amorphous HfO2 with 6.7 OH per nm², C atom (bonded to O and 2 C, and to O of the surface) of intact adsorbed acetone, coverage 0.84 per nm²
functional: HSE06 ΔSCF on r2SCAN+rVV10 geometries
remark: not checked against measurements; one small patch, and a learned potential made the glass; a bond of the surface opens
core-level C 1s binding-energy shift (relative to C bonded to O and 2 C in gaseous acetone): -1.16 eV

NF3(ads) on bare monoclinic-phase ZrO2(-111), molecularly adsorbed at 0.75 per nm²
functional: r2SCAN+rVV10
remark: at best metastable, as a reacted form is lower in r2SCAN+rVV10
d_min(N_ads-Zr_surf): 2.66 Å
largest change in F–N bond distance upon adsorption: -0.021 Å

H-atom loss on electron ionization of gaseous Ge(O)H (products: GeO⁺ + H + 2 e⁻)
functional: ωB97M-V//ωB97X-D3(BJ)
remark: not checked against measurements
thermochemical reaction threshold ΔE(0 K): 11.30 eV

InGaZnO4 (amorphous), O atom (of a hydroxyl; neighbours Zn at 1.96 Å (which has 4 O), Ga at 2.08 Å (5 O), Zn at 2.31 Å (5 O); H at 0.970 Å; 0.97 Å from the defect) at interstitial H (charge -1; as a hydroxyl; nearest metals Zn at 2.4 Å, Ga at 2.4 Å, Zn at 2.7 Å, In at 3.1 Å and In at 3.3 Å)
functional: r2SCAN
remark: such values missed their lab check; a learned potential made the glass; metals trap two of the electrons, and in HSE06 such forms are almost never as stable as charge +1; includes a lasting rearrangement of the glass
nuclear quadrupole coupling constant C_Q of ¹⁷O: -6.75 MHz
EFG asymmetry parameter η: 0.28

SiO2 on relaxed Si0.5Ge0.5(001), O atom (bonded to 2 Si at 1.59 to 1.66 Å with an angle of 134°; 3.4 Å from the defect's centre; 1.5 Å into the amorphous SiO2 from the interface) at a Ge dangling bond (backed by two Si and one Ge) (charge -1; 0.3 Å into the Si0.5Ge0.5 from the interface) in a stack
functional: r2SCAN ΔSCF on HSE06 geometries
remark: atoms' shifts narrowly missed their lab check; one small model of the interface; the alloy is an ordered stand-in
ΔBE(O 1s) vs. the interior mean of defect-free amorphous SiO2: -1.54 eV

theta-aluminum(III) oxide, V_O–V_O center, most stable geometry for each charge state
functional: HSE06
remark: the supercell may bias an open shell's anisotropy; not checked against measurements
dE_f/dε_∥ ((001) biaxial strain, tension positive, charge state -1, E_F = E_VBM): 30 meV/%
linear coefficient of E_f(ε) for uniaxial stress in the [100] direction, ε > 0 in tension, charge state -1, ε_F at the VBM: -9 meV/%

amorphous GaZnO_x (Ga/Zn = 5/1), Zn atom (bonded to 3 O; to 4 O without the defect; 3.97 Å from the defect) at an O vacancy holding one H (charge +1; as H on metal; the missing O was bonded to 3 Ga; nearest metals Ga at 1.7 Å, Ga at 1.8 Å, Ga at 2.2 Å, Ga at 3.5 Å and Ga at 3.5 Å)
functional: HSE06 on r2SCAN geometries
remark: such values missed their lab check; a learned potential made the glass
⁶⁷Zn quadrupole coupling constant (C_Q): 46.0 MHz

the gas-phase dissociative ionization e⁻ + ZrCl(NH2)2 → Zr(NH2)2⁺ + Cl + 2 e⁻
functional: PBE0-D3(BJ)//ωB97X-D3(BJ)
remark: not checked against measurements
thermochemical reaction threshold ΔE(0 K): 11.40 eV